Simulation summary

Within r²SCAN, AuSrSi [No. 187] is found to have a states at Fermi level with spin-orbit coupling of 0.52 per eV per atom. Within r²SCAN, SnCo2La2GeC [No. 8] is found to have a states at Fermi level with spin-orbit coupling of 0.56 per eV per atom. Within r²SCAN, Zn6Au4La [No. 187] is found to have a states at Fermi level with spin-orbit coupling of 0.40 per eV per atom. Bi4SnIn4 [No. 87] was studied in r²SCAN+rVV10, where its states at Fermi level with spin-orbit coupling equals 0.58 per eV per atom. Within r²SCAN+rVV10, SnSb2Te4 [No. 63] is found to have a states at Fermi level with spin-orbit coupling of 0.012 per eV per atom. Within r²SCAN, Au3Ag4Pd2 [No. 12] is found to have a states at Fermi level with spin-orbit coupling of 0.28 per eV per atom. Within r²SCAN, Pt4TiLi3 [No. 139] is found to have a states at Fermi level with spin-orbit coupling of 0.26 per eV per atom and a cohesive energy with spin-orbit coupling of 4.50 eV/atom. SnCaSeS [No. 25] was studied in r²SCAN+rVV10, where its states at Fermi level with spin-orbit coupling equals 0.00 per eV per atom. Within r²SCAN+rVV10, Tl3MnSb2Te6 [C2/m] is found to have a states at Fermi level with spin-orbit coupling of 0.34 per eV per atom. Within r²SCAN, PtPd6Ge2 [No. 166] is found to have a states at Fermi level with spin-orbit coupling of 0.42 per eV per atom. Within r²SCAN, Al2PtSc8 [No. 71] is found to have a states at Fermi level with spin-orbit coupling of 0.63 per eV per atom and a cohesive energy with spin-orbit coupling of 4.46 eV/atom. Within r²SCAN, PtYb [No. 62] is found to have a states at Fermi level with spin-orbit coupling of 2.62 per eV per atom. Within r²SCAN, Y2Pt4Al5 [Fmmm] is found to have a states at Fermi level with spin-orbit coupling of 0.33 per eV per atom and a cohesive energy with spin-orbit coupling of 5.33 eV/atom. PtRhMn2 [No. 139] was studied in r²SCAN, where its states at Fermi level with spin-orbit coupling equals 0.98 per eV per atom and its cohesive energy with spin-orbit coupling equals 4.80 eV/atom. Mo3W8Ta [No. 12] was studied in r²SCAN, where its states at Fermi level with spin-orbit coupling equals 0.34 per eV per atom. Within r²SCAN+rVV10, HgH4Se [No. 2] is found to have a states at Fermi level with spin-orbit coupling of 0.09 per eV per atom. InBi3Ag4S8 [No. 166] was studied in r²SCAN, where its states at Fermi level with spin-orbit coupling equals 0.04 per eV per atom. Within r²SCAN+rVV10, CsNaReS4 [P21/m] is found to have a states at Fermi level with spin-orbit coupling of 0.43 per eV per atom. Within r²SCAN, Hf4SiC2P [P-6m2] is found to have a states at Fermi level with spin-orbit coupling of 0.31 per eV per atom and a cohesive energy with spin-orbit coupling of 6.96 eV/atom. Within r²SCAN, SnZn2Y2 [No. 65] is found to have a states at Fermi level with spin-orbit coupling of 0.67 per eV per atom. Within r²SCAN, ordered Na1.5Li0.5SbS3 [No. 12] is found to have a states at Fermi level with spin-orbit coupling of 0.45 per eV per atom. Pt2IrV [No. 123] was studied in r²SCAN, where its states at Fermi level with spin-orbit coupling equals 0.94 per eV per atom and its cohesive energy with spin-orbit coupling equals 5.79 eV/atom. Ga2PtLi [No. 225] was studied in r²SCAN, where its states at Fermi level with spin-orbit coupling equals 0.21 per eV per atom. Within r²SCAN+rVV10, ordered In3.75Ga0.25Bi [No. 123] is found to have a states at Fermi level with spin-orbit coupling of 0.44 per eV per atom.